First-principles data

crystal  symmetry  functional  V/N [Å³/atom]
CoF4Sn  No. 2  r2SCAN+U  13.8
B4ScTa  No. 71  r2SCAN  9.4
Br6Ca3CdCl2  No. 12  r2SCAN+rVV10  29.9
Sr2PdAs2  C2/m  r2SCAN+rVV10  25.5